Simulation summary

* tetragonal TiVAl (I4mm, tetragonal), keeping the CoVAl lattice: optB88-vdW total magnetic moment per atom 0.12 μB/atom
* Hf3FeIr2 (P4/mmm), -1.2% biaxial strain in the (001) plane: DFT-PBEsol (remark: doubtful) total magnetic moment per atom 0.16 μB/atom
* orthorhombic Pd₃CoPtNi₇ (Pmm2, orthorhombic): vdW-DF-cx total magnetic moment per atom 0.66 μB/atom
* rhombohedral FeZnGe₂O₆ (R3, rhombohedral): DFT-PBEsol total magnetic moment per atom 0.40 μB/atom
* monoclinic Mn₂CoS₂O₄ (Cm, monoclinic), -0.8% strain applied along the [010] axis: HISS (remark: doubtful: the k-mesh, or the interpolation on it, may be too coarse) total magnetic moment per atom 0.70 μB/atom
* orthorhombic Ti₂Au₃ (Cmcm, orthorhombic): DFT-HSE06 total magnetic moment per atom 0.40 μB/atom
* tetragonal Pb₂RuTaO₆ (P4/mmm, tetragonal): r²SCAN+SOC total magnetic moment per atom 0.10 μB/atom
* Mn2O3 (R-3), -1% biaxial strain in the (0001) plane: DFT (LDA) total magnetic moment per atom 1.60 μB/atom
* orthorhombic Fe₂Pd₃Pt₂Ni (Amm2, orthorhombic), -1.5% strain applied along the [010] axis: SOGGA total magnetic moment per atom 0.96 μB/atom
* tetragonal CrSn₂O₆ (P4₂/mnm, tetragonal): WC total magnetic moment per atom 0.22 μB/atom
* hexagonal CsGdTe₂ (P6₃/mmc, hexagonal): DFT-PBEsol total magnetic moment per atom 1.75 μB/atom
* hexagonal W₂MoCrN₄ (P6̄2m, hexagonal): DFT-r2SCAN (remark: doubtful) total magnetic moment per atom 0.19 μB/atom
* cubic manganese(II) sulfide (MnS) (Fm3̄m, cubic): r²SCAN+SOC (remark: not the ground state) total magnetic moment per atom 2.36 μB/atom
* AlB2-type plutonium diboride (P6/mmm, hexagonal), +2% strain applied along the [0001] axis: DFT (LDA) (remark: not the ground state) total magnetic moment per atom 1.14 μB/atom
* orthorhombic TiAg₆Al (Pmm2, orthorhombic): DFT-PBEsol total magnetic moment per atom 0.05 μB/atom
* tetragonal MnIr₄CuCd₂ (P4/mmm, tetragonal): DFT-r2SCAN (remark: doubtful) total magnetic moment per atom 0.15 μB/atom
* orthorhombic FeCo₃Pd₃ (Imm2, orthorhombic), under 12 GPa: DFT (LDA) total magnetic moment per atom 1.26 μB/atom
* tetragonal Sr₂CuFeO₃Se (P4/nmm, tetragonal): DFT-PBEsol (remark: doubtful: a reported test of magnetic order or of stability may not show what is said of it) total magnetic moment per atom 0.53 μB/atom
* hexagonal manganese(II) selenide (MnSe) (P6₃/mmc, hexagonal): DFT (LDA) (remark: not the ground state) total magnetic moment per atom 1.49 μB/atom
* trigonal CrRhF₆ (P3̄1c, trigonal): DFT-HSE06 total magnetic moment per atom 0.38 μB/atom
* tetragonal Tl₂MnSnTe₄ (I4̄2m, tetragonal): TPSS total magnetic moment per atom 0.00 μB/atom
* Sc3HfCo4 (Pmmm), spins ferromagnetic: DFT-r2SCAN total magnetic moment per atom 0.20 μB/atom
* Ce2GeBr2 (P-3m1): rev-vdW-DF2 total magnetic moment per atom 0.37 μB/atom
* tetragonal Pr₂Fe₂O₃Se₂ (I4/mmm, tetragonal), +1.5% isotropic strain within the (001) plane: HISS total magnetic moment per atom 1.33 μB/atom